First-principles data

[HSE06 on r2SCAN+rVV10 geometries] ZrO2:Be (Pca2₁, 3.12% cation-site substitution, 1.56% of O sites vacant for charge balance), clamped to the polar phase's (111) plane at 0% biaxial strain, in its own lowest orientation, one quasi-random Zr31BeO63 cell (remark: not checked against measurements): energy relative to the polar orthorhombic Pca2_1 film = -0.1 meV per formula unit
[rev-vdW-DF2//r2SCAN+rVV10] LaCl3(10-10), reaction La(NH2)2* + Cl* → La vacancy + LaCl(NH2)2(g) at a top La atom (originally bonded to 8 Cl), 1.96 nm² cell (remark: not checked against measurements): etch product desorption energy = 4.80 eV
[harmonic transition-state theory on rev-vdW-DF2] reaction Al(N(CH3)2)(dmap)* → Al(dmap)* + N(CH3)2* on Al/Cu-terminated η2-CuAl(001) (axes b < c < a), dmap: 1-dimethylamino-2-propoxide (remark: this method missed its lab check on barriers): log10 of the forward rate constant in s⁻¹ at 200 °C = 1.7, log10 of the forward rate constant in s⁻¹ at 300 °C = 3.8, log10 of the forward rate constant in s⁻¹ at 400 °C = 5.4, log10 of the site-normalized backward rate constant in s⁻¹ at unit coverages, 300 °C = 6.3
[HSE06 ΔSCF on r2SCAN+rVV10 geometries] amorphous HfO2 with 6.7 F per nm², F atom (bonded to Si, and to Hf of the surface; one of 3 alike) of intact adsorbed SiF4, coverage 0.84 per nm² (remark: its lab check passed, but had no case like this; one small patch, and a learned potential made the glass; the surface is metastable, as it has a lower form; a bond of the surface opens): BE(F 1s) relative to E_vac of the surface prior to adsorption (single-line experimental calibration) = 691.80 eV
[DFT (r2SCAN)] beta-gallia [C2/m], Be-on-Ga substitution paired with a Mg-on-Ga substitution, in its lowest form at each charge (remark: the pair may not be bound; not checked against measurements): (−1/−2) charge transition level above the VBM = 0.89 eV, dε(-1/-2)/dP, referenced to the VBM = 2 meV/GPa, linear pressure coefficient of E_CBM − ε(-1/-2) = 43 meV/GPa
[RPBE on r2SCAN geometries] germanium in place of an tantalum atom in amorphous Ir45Ta55, mean over sites (remark: the same calculation in r2SCAN missed its lab check; a learned potential made the glass; some hops end in hardly any well; only 2 sites gave a value; sites were chosen for an easy hop of the host's atom): excess activation energy of vacancy-mediated hopping over Ta's own (hop barrier difference less vacancy binding) = 0.05 eV
[DFT (r2SCAN)] amorphous Ga-Zn oxide (Ga:Zn = 1:5), Zn atom (bonded to 4 O and 1 H; to 4 O without the defect; 2.02 Å from the defect) at interstitial H (charge -1; as H on metal; nearest metals Zn at 1.7 Å, Zn at 2.0 Å, Zn at 2.4 Å, Zn at 2.5 Å and Zn at 2.9 Å) (remark: such values missed their lab check; a learned potential made the glass; usually not the lowest form at this charge): ⁶⁷Zn quadrupole coupling C_Q (eQV_zz/h) = -16.9 MHz, electric-field-gradient (EFG) asymmetry η = 0.74
[hybrid DFT (HSE06)] Al7BN8 [Cm], Ni-on-Al substitution, an ordered alloy, on the 4b site with 4 N neighbours at a mean 1.90 Å, with the pure elements as reservoirs (remark: a hybrid suits this metal reservoir poorly; not checked against measurements): formation energy in the -2 charge state with the Fermi level at the valence band maximum = 10.20 eV, formation energy in the -3 charge state with the Fermi level at the valence band maximum = 15.24 eV
[hybrid DFT (HSE06)] wurtzite gallium mononitride [P6_3mc], Ca-on-Ga substitution paired with a Fe-on-Ga substitution, in its lowest form at each charge (remark: not checked against measurements): lowest principal value of the elastic dipole tensor for q = +1, EF = E_VBM (positive = expansive) = 8.8 eV, middle of the three eigenvalues of the elastic dipole P, charge state q = +1, Fermi level pinned at the VBM, P > 0 for expansion = 16.3 eV, P1 in the +1 charge state for EF = Ev (elastic dipole principal values ordered P1 ≥ P2 ≥ P3, positive for dilatation of the crystal) = 17.5 eV
[r2SCAN+rVV10] Ge(110) surface with each topmost Ge atom bonded to one H atom, etch step (*Ge)(*GeH)GeF2 + H2O(g) → (*Ge)GeF2(OH) + *GeH2 (H2O breaking the Ge-Ge chain bond; once the site has reacted with 1 HF), 1.36 nm² cell: Ge-O distance at the transition state (a bond that the reaction forms) = 1.94 Å, Ge-H distance at the transition state (a bond that the reaction forms) = 1.91 Å, oxygen–hydrogen separation in the transition state for the bond that breaks = 1.13 Å, TS bond distance of the Ge–Ge bond cleaved in the reaction = 3.55 Å, lower bound for the imaginary wavenumber at the transition state = 213 cm⁻¹
[r2SCAN with HSE06 band edges] LiNbO3-type lithium metatantalate, Cu-on-Ta substitution, in the growth that favours it most, with chemical potentials relative to the elements of -0.47 eV for Cu and -8.51 eV for Ta (remark: not checked against measurements): formation energy in the +4 charge state with the Fermi level at the valence band maximum = 0.07 eV, formation energy in the +3 charge state with the Fermi level at the valence band maximum = 0.67 eV, formation energy in the +2 charge state with the Fermi level at the valence band maximum = 1.63 eV, formation energy in the +1 charge state with the Fermi level at the valence band maximum = 3.24 eV, formation energy in the 0 charge state with the Fermi level at the valence band maximum = 4.92 eV, formation energy in the -1 charge state with the Fermi level at the valence band maximum = 6.16 eV
[r2SCAN with HSE06 band edges] tetragonal perovskite lead titanium oxide, Mn-on-Ti substitution (remark: this method missed its lab check): lower limit of the stable charge states = -2 e
[LAK on r2SCAN geometries] amorphous indium zinc oxide with an atomic In:Zn ratio of 2:1, O atom (neighbours Zn at 2.06 Å (which has 4 O), In at 2.17 Å (5 O), In at 2.18 Å (6 O), In at 2.18 Å (5 O); 3.25 Å from the defect) at an O vacancy (charge 0; the missing O was bonded to 3 In and 1 Zn; nearest metals In at 1.6 Å, Zn at 1.8 Å, In at 2.0 Å, In at 2.9 Å and In at 3.7 Å) (remark: such values missed their lab check; a learned potential made the glass; includes a lasting rearrangement of the glass; the sign means little, as η is near 1): ¹⁷O QCC (C_Q) = -1.04 MHz, electric-field-gradient (EFG) asymmetry η = 0.96
[rev-vdW-DF2//r2SCAN+rVV10] initially clean monoclinic WO3(001) with 0.9 O per nm² each replaced by 2 Br, 1.08 nm² cell: shift of the vacuum level from the unmodified surface, relative to the potential deep in the slab = 0.10 eV
[HISS] magnesium monoxide (MgO) [Fm-3m], N-on-O substitution, net spin 0 μB at charge +3 and 1 μB at charge +2 (remark: it has rearranged away from the named sites; a lower electronic state was found; one charge is never the lowest (negative U); one vibration describes it poorly; such values missed their lab check): Huang–Rhys factor S for relaxation in charge state +3 from the geometry of charge state +2 = 32, ħω_eff, charge state q = +3, along the +3/+2 configuration coordinate = 79 meV, Huang–Rhys factor S for relaxation in charge state +2 from the geometry of charge state +3 = 110, ħω_eff, charge state q = +2, along the +3/+2 configuration coordinate = 43 meV
[DFT-PBEsol] α-cristobalite SiO2(101) with 4.9 single silanols per nm², band of the O-H stretch of OH bonded to Hf (the 3rd highest in wavenumber of 3 such; one mode per cell) at the reacting site before the step Hf-O-H* + GaMe3 → Hf-O-GaMe2* + CH4 (earlier: HfCl4 binds at O-H and loses Cl as HCl, then H2O replaces the grafted group's Cl with OH, releasing HCl (three times)), 1.6 nm² cell (remark: not checked against measurements; rough, from few k-points): absolute IR intensity A per cell (E ∥ surface, both directions summed) = 51 km/mol